{"compound": "ordered Y₂Se₀.₅S₀.₅Te₂(100)", "space_group": "Imm2", "system": "film 6.7 angstroms in thickness", "method": "DFT (LDA)", "surface energy per unit area [J/m²]": 0.75}
{"compound": "Ti₄AlC₂As", "space_group": "P-6m2", "system": "neutral Al_{As}, 32 atoms/cell", "method": "DFT-PBEsol", "D(E) averaged from about 0.4 eV below to about 0.4 eV above EF [states/eV per atom]": 0.428}